* Hg2SiO4 [P42/n]: HSE06 hybrid DFT magnetic moment 0.00 μB/atom
* ReZnN₂ [P6₃/mmc]: r2SCAN meta-GGA formation energy 0.09 eV/atom
* tungsten disulfide [Pm]: DFT (PBE) density 6.35 g/cm³, energy above competing phases 111 meV/atom, cohesive energy 5.56 eV/atom, states at Fermi level 0.18 per eV per atom [expt.: WS2 (P63/mmc): cohesive energy 5.78 eV per atom; WS2 (phase not stated): density 7.5 g/cm³ (hexagonal)]
* LiScF4 [I41/a]: r2SCAN meta-GGA volume 10.3 Å³/atom
* W₂CuYO₈ [P-1]: HSE06 hybrid DFT magnetic moment 0.00 μB/atom
* Al₂Pd₂Si(10-10) slab [P-3m1]: r2SCAN meta-GGA surface energy 1.25 J/m2
* EuLi₂SiS₄ [I-42m]: DFT (PBE) volume 20.2 Å³/atom
* ZnLiKS₂ [I-4m2]: HSE06 hybrid DFT calculated least direct gap 3.78 eV
* Ni₃Mg₅Li₂O₁₀ [P1]: r2SCAN meta-GGA bulk modulus 161 GPa
* NiFeO₅P [C2/c]: r2SCAN meta-GGA largest atomic moment 3.85 μB, magnetisation 0.00 T, lead of parallel spins over the best other order -96 meV per magnetic atom
* Tl2Pt3Se4 [Immm]: r2SCAN+rVV10 volume 23.0 Å³/atom
* LuTlSe₂ [R-3m]: HSE06 hybrid DFT calculated least direct gap 2.63 eV
* Sn₂LiP₂ [R-3m]: r2SCAN meta-GGA formation energy -0.26 eV/atom
* Lu₃LaS₆ [P2₁/m]: r2SCAN meta-GGA density 6.20 g/cm³, energy above competing phases -2 meV/atom, cohesive energy 5.85 eV/atom
* Al₄InP₅ [Pna2₁]: r2SCANh calculated band gap 2.68 eV
* magnesium hexafluorosilicate [P312]: G0W0 with the Bethe-Salpeter equation (from r2SCAN) (remark: estimated for the indirect exciton, with the direct one at 11.99 eV) calculated optical gap by G0W0 and the Bethe-Salpeter equation 11.82 eV